With phonons alone in r2SCAN, at 300 K, we obtain for the lanthanum scandium oxide LaSc$_{2}$O$_{4}$ [Cmcm] an electron MFP at 300 K of 5.6 nm.

Calculations on the scandium cobalt boride ScCoB$_{2}$ [Cmcm] with phonons alone in PBEsol, at 300 K yield an electron MFP at 300 K of 6.6 nm.

Calculations on the bismuth rhenium oxide BiRe$_{2}$O$_{6}$ [C2/c] with phonons alone in PBEsol, at 300 K yield an electron MFP at 300 K of 8.3 nm.

Calculations on Sc5PS4 [I4/m] with phonons alone in PBEsol, at 300 K yield an electron MFP at 300 K of 5.2 nm.

With the Boltzmann equation for a metal (on r2SCAN's electron-phonon coupling, with PBEsol's spin-orbit correction), we obtain for TaRu$_{7}$ intermetallic [P-6m2] an electron MFP at 300 K of 3.5 nm, a ρ$_{ph}$(300 K) of 24.70 uOhm cm, a line resistivity at 8 nm linewidth and 300 K (square cross-section, r2SCAN with any spin-orbit coupling correction) of 23.8 uOhm cm, a r2SCAN Drude scattering time τ of electrons at 300 K, including any SOC correction of 6.1 fs, a ρ$_{max}$/ρ$_{min}$ over directions (r2SCAN, SOC-corrected where applicable) of 1.55 and a minimum over directions of the phonon-limited resistivity ρ at 300 K (r2SCAN, with SOC correction if any) of 18.87 uOhm cm.

With phonons alone in PBEsol, at 300 K, we obtain for the lithium calcium oxide Li$_{2}$CaO [P4/nmm] an electron MFP at 300 K of 8.9 nm.

Calculations on WC-type VN [P-6m2] with phonons alone in PBEsol, at 300 K yield an electron MFP at 300 K of 31.4 nm.

With phonons alone in PBEsol, at 300 K, we obtain for Pd$_{2}$AgCd intermetallic [I4/mmm] an electron MFP at 300 K of 58.2 nm.